[RPBE//rev-vdW-DF2] CH3CH2I(ads) → CH2CH2I(ads) + H(ads) on Ru(0001) with 0.6 nm⁻² of preadsorbed para-cymene, 1.59 nm² cell, cymene: p-cymene (remark: any barrier to entering the layer is left out; the saddle is mainly another motion than the bond's breaking; a reactant or product has no intact minimum; further bonds break past the saddle): transition-state energy relative to the gas-phase reactant = -0.09 eV